Calculated properties

bulk AlP (F-43m) in which 3.12% of the aluminum sites are occupied by carbon (impurity density 7.6×10²⁰ cm⁻³), non-SOC calculation, ordered array of neutral impurities, host at its undoped r2SCAN lattice constants by r²SCAN (remark: not checked against measurements) => C character at the bottom of the conduction band 2.9 %, conduction band edge spin splitting (minority minus majority) 0.024 eV
F-43m phase of AlP with C-for-Al substitution at 6.25% of the Al positions (doping level 1.5×10²¹ cm⁻³), non-SOC calculation, ordered array of neutral impurities, host at its undoped r2SCAN lattice constants by LAK on r²SCAN geometries (remark: not checked against measurements) => C character at the bottom of the conduction band 5.4 %, conduction band edge spin splitting (minority minus majority) 0.069 eV